formula	symmetry	case	theory	result
PtNiSi2	P4mm	+2% uniaxial strain along [100]	r2SCAN	D(E) averaged from about 0.2 eV below to about 0.2 eV above EF 0.247 states/eV per atom; average vF 5.814 10⁵ m/s; energy relative to the unstrained structure 1.568 meV/atom; uniaxial stress (tension positive) 1.729 GPa
TaN	P63/mmc	-	LDA	D(E) averaged from about 0.2 eV below to about 0.2 eV above EF 0.171 states/eV per atom; average vF 4.077 10⁵ m/s
monoclinic HfN₂Nb	C2/m, No. 12	+2.4% uniaxial strain parallel to [100]	r2SCAN	D(E) averaged from about 0.2 eV below to about 0.2 eV above EF 0.330 states/eV per atom
trigonal MoSSe₃Ta	P3m1, No. 156	-	LDA	D(E) averaged from about 0.2 eV below to about 0.2 eV above EF 0.443 states/eV per atom
hexagonal MoTe₄Zr	P6̄m2, No. 187	-	rVV10	D(E) averaged from about 0.2 eV below to about 0.2 eV above EF 0.293 states/eV per atom
trigonal CuGaS₂	P3m1, No. 156	-	r2SCAN	D(E) averaged from about 0.2 eV below to about 0.2 eV above EF 0.064 states/eV per atom
VZrCN	R3m	-	PBEsol	D(E) averaged from about 0.2 eV below to about 0.2 eV above EF 0.440 states/eV per atom; average vF 4.075 10⁵ m/s
Cu	Fm-3m	-	TPSS	D(E) averaged from about 0.2 eV below to about 0.2 eV above EF 0.296 states/eV per atom